DFT results

Task: estimate the r²SCAN result for cubic Al6O13Sr4 (I-43m).
Answer: shear modulus G 30 GPa and Young modulus 80 GPa

Q: What does r2SCAN+U give for triclinic Li4MoO5 (P-1)?
A: The shear modulus G is 57 GPa and the Young modulus is 140 GPa.

Task: estimate the r²SCAN result for Hf4PbO2 (P63/mmc).
Answer: shear modulus G 78 GPa and Young modulus 199 GPa

Task: estimate the r²SCAN result for NaLa7Zr6N14 (R-3).
Answer: shear modulus G 101 GPa and Young modulus 252 GPa

Task: estimate the r²SCAN result for trigonal O6ThTi2 (P-31m).
Answer: shear modulus G 70 GPa and Young modulus 188 GPa

Task: estimate the r2SCAN+rVV10 result for Sb16Se21S3 (P-1).
Answer: shear modulus G 14 GPa and Young modulus 35 GPa

Q: What does r²SCAN give for Co2V2O7 (P21/c)?
A: The shear modulus G is 52 GPa and the Young modulus is 135 GPa.

Task: estimate the r2SCAN+rVV10 result for tetragonal Cs2Nb3O10Sr2 (I4/mmm).
Answer: shear modulus G 56 GPa and Young modulus 140 GPa

Q: What does r2SCAN+rVV10 give for cubic As3Ge4Ru3 (Im-3m)?
A: The shear modulus G is 109 GPa and the Young modulus is 268 GPa.

Q: What does r2SCAN+U give for rhombohedral Co3O8V2 (R-3m)?
A: The shear modulus G is 59 GPa and the Young modulus is 155 GPa.

Q: What does r²SCAN give for AgCuHgSnS4 (I-4)?
A: The shear modulus G is 19 GPa and the Young modulus is 51 GPa.

Task: estimate the r²SCAN result for monoclinic N2Po3Y4 (C2/m).
Answer: shear modulus G 18 GPa and Young modulus 45 GPa

In the lab, EuF2 (Fm-3m) shows a shear modulus of 30.81 GPa (fluorite, 300 K, Hill average, ultrasonic pulse).
Q: What does r²SCAN give for fluorite EuF2?
A: The shear modulus G is 33 GPa and the Young modulus is 86 GPa.

Q: What does r2SCAN+rVV10 give for rhombohedral Cr2KTe4 (R-3m)?
A: The shear modulus G is 14 GPa and the Young modulus is 36 GPa.

Task: estimate the PBEsol result for triclinic Bi2O15Zr6 (P-1).
Answer: shear modulus G 61 GPa and Young modulus 155 GPa

Q: What does r2SCAN+rVV10 give for tetragonal Al3As6In4LiTe2 (P-4)?
A: The shear modulus G is 24 GPa and the Young modulus is 63 GPa.

Task: estimate the r²SCAN result for hexagonal NSnZr2 (P63/mmc).
Answer: shear modulus G 78 GPa and Young modulus 199 GPa

Task: estimate the r²SCAN result for tetragonal Ir8SiTa2 (P4/mmm).
Answer: shear modulus G 179 GPa and Young modulus 452 GPa

Q: What does r2SCAN+rVV10 give for Ba7SrBi4Rh3IrO20 (P1)?
A: The shear modulus G is 42 GPa and the Young modulus is 110 GPa.

Q: What does r2SCAN+rVV10 give for Zr8TiNbZn2Sb4 (C2)?
A: The shear modulus G is 54 GPa and the Young modulus is 140 GPa.

Q: What does r²SCAN give for trigonal KLi5Nb6O12 (P-3m1)?
A: The shear modulus G is 107 GPa and the Young modulus is 265 GPa.

Q: What does r²SCAN give for cubic AsPtSc (F-43m)?
A: The shear modulus G is 51 GPa and the Young modulus is 134 GPa.

Q: What does r2SCAN+rVV10 give for orthorhombic Bi5I8La3O8 (Cmm2)?
A: The shear modulus G is 22 GPa and the Young modulus is 55 GPa.

Task: estimate the r²SCAN result for monoclinic Al8C8SrY2 (P2/m).
Answer: shear modulus G 88 GPa and Young modulus 212 GPa